Computed values

Within r²SCAN, cubic Lu3AlC (No. 221) (constrained to the Sc3AlC lattice) is found to have a calculated band gap of 0.00 eV.

Within vdW-DF-cx, tetragonal ordered Mg0.5Hg0.5SnP2 (No. 82) (uniaxial strain ∥ [001]: +0.8%) is found to have a calculated smallest direct gap of 0.509 eV.

tetragonal Y2ZnIn (No. 123) was studied in SOGGA, where its volume equals 23.4 Å³ per atom.

orthorhombic ordered KCaI0.5Br2.5 (No. 38) was studied in DSH, where its calculated band gap equals 6.22 eV.